* TiNb<sub>2</sub>Ru<sub>3</sub>(110) surface in P4/mmm, 4.3 Å thick: r²SCAN+SOC density of states within about 0.2 eV of the Fermi level 0.801 states/eV per atom
* SrCaInN in Cmcm: r²SCAN density of states within about 0.2 eV of the Fermi level 0.298 states/eV per atom
* Pd<sub>3</sub>Ag<sub>8</sub>(001) surface in C2/m, 9.8 Å thick: LDA density of states within about 0.2 eV of the Fermi level 0.309 states/eV per atom
* Zr<sub>2</sub>VSi<sub>2</sub>(100) surface in P4/mbm, 9.9 Å thick: r²SCAN density of states within about 0.2 eV of the Fermi level 0.431 states/eV per atom, spin polarisation near the Fermi level -48.16 %, largest spin moment on one atom 2.281 μB
* Sr<sub>5</sub>Ga<sub>2</sub>(001) surface in C2/c, 12.1 Å thick: LDA density of states within about 0.2 eV of the Fermi level 1.094 states/eV per atom
* Mn<sub>6</sub>Ge<sub>2</sub>P in P-62m: r²SCAN density of states within about 0.2 eV of the Fermi level 0.269 states/eV per atom, spin polarisation near the Fermi level -31.34 %, largest spin moment on one atom 3.379 μB
* TiMo<sub>2</sub>Al<sub>2</sub>(100) surface in P4/mbm, 6.7 Å thick: r²SCAN density of states within about 0.2 eV of the Fermi level 0.762 states/eV per atom
* BaAgZn<sub>2</sub>(11-20) surface in R3m, 11.2 Å thick: r²SCAN density of states within about 0.2 eV of the Fermi level 0.654 states/eV per atom
* LuPtAl(010) surface in Pnma, 8.7 Å thick: r²SCAN+SOC density of states within about 0.2 eV of the Fermi level 0.499 states/eV per atom
* BaPt<sub>4</sub>B<sub>4</sub>(001) surface in I4/m, 5.3 Å thick: r²SCAN+SOC density of states within about 0.2 eV of the Fermi level 0.454 states/eV per atom
* Hf<sub>2</sub>TiNbN<sub>4</sub>(11-20) surface in R3m, 6.2 Å thick: r²SCAN density of states within about 0.2 eV of the Fermi level 0.396 states/eV per atom
* Sr<sub>2</sub>YCu<sub>3</sub>O<sub>6</sub>(101) surface in P4/mmm, 10.7 Å thick: r²SCAN (remark: doubtful) density of states within about 0.2 eV of the Fermi level 0.266 states/eV per atom
* YScCSe in P63mc: SOGGA density of states within about 0.2 eV of the Fermi level 0.086 states/eV per atom
* LuCuAs<sub>2</sub>(100) surface in P4/nmm, 7.6 Å thick: GGA-PBEsol density of states within about 0.2 eV of the Fermi level 0.380 states/eV per atom
* NiAu<sub>2</sub>Sn<sub>4</sub>(110) surface in C2/m, 7.7 Å thick: r²SCAN density of states within about 0.2 eV of the Fermi level 0.454 states/eV per atom
* BaSr2Cu in R-3m, (11-20) surface, 4.3 Å film: HSE density of states within about 0.2 eV of the Fermi level 1.252 states/eV per atom
* ZrGe(110) surface in Pnma, 3.4 Å thick: GGA-PBEsol density of states within about 0.2 eV of the Fermi level 0.942 states/eV per atom
* BaMgAu2Zn in I-4m2, (100) surface, 8.7 Å film: r²SCAN+SOC (remark: doubtful) density of states within about 0.2 eV of the Fermi level 0.527 states/eV per atom
* Ag<sub>4</sub>SnSb(110) surface in P4/mmm, 10.5 Å thick: vdW-DF-cx density of states within about 0.2 eV of the Fermi level 0.301 states/eV per atom
* PdAgS4 in P2/c, (010) surface, 3.9 Å film: HISS density of states within about 0.2 eV of the Fermi level 0.274 states/eV per atom
* ZnVO<sub>3</sub>(100) surface in Pnma, 10.2 Å thick: r²SCAN+D3(BJ) density of states within about 0.2 eV of the Fermi level 0.164 states/eV per atom, spin polarisation near the Fermi level 100 %, largest spin moment on one atom 1.155 μB
* SrCa<sub>2</sub>Al(110) surface in P4mm, 5.4 Å thick: r²SCAN+rVV10 (remark: doubtful) density of states within about 0.2 eV of the Fermi level 0.887 states/eV per atom
* Sc6Sb5Te in C2/m, (010) surface, 6.2 Å film: r²SCAN density of states within about 0.2 eV of the Fermi level 0.546 states/eV per atom
* TaNbNi(100) surface in Fddd, 5.0 Å thick: HSE density of states within about 0.2 eV of the Fermi level 0.808 states/eV per atom
* MgIrGe(100) surface in P4/nmm, 6.1 Å thick: TM density of states within about 0.2 eV of the Fermi level 0.524 states/eV per atom
* Sr<sub>2</sub>ZnGa<sub>2</sub>(010) surface in C2/m, 7.1 Å thick: GGA-PBEsol density of states within about 0.2 eV of the Fermi level 0.679 states/eV per atom
* Co<sub>3</sub>Sn<sub>4</sub>(0001) surface in R-3m, 8.8 Å thick: HSE density of states within about 0.2 eV of the Fermi level 0.374 states/eV per atom
* Co8Ga in I4/mmm, (001) surface, 7.0 Å film: HSE (remark: doubtful: the cells may be in different spin or electronic states, so their differences needn't come from the stated change) density of states within about 0.2 eV of the Fermi level 0.172 states/eV per atom, spin polarisation near the Fermi level 37.75 %, largest spin moment on one atom 2.079 μB
* LaRhSn<sub>3</sub> in I4mm: HSE density of states within about 0.2 eV of the Fermi level 0.289 states/eV per atom
* Ca<sub>3</sub>Al<sub>2</sub>Si<sub>2</sub>(010) surface in Immm, 11.1 Å thick: optPBE-vdW density of states within about 0.2 eV of the Fermi level 0.426 states/eV per atom
* Pt<sub>2</sub>CuZn(100) surface in I4/mmm, 4.0 Å thick: r²SCAN density of states within about 0.2 eV of the Fermi level 0.596 states/eV per atom
* SrCuGe in P6<sub>3</sub>/mmc: N12 density of states within about 0.2 eV of the Fermi level 0.773 states/eV per atom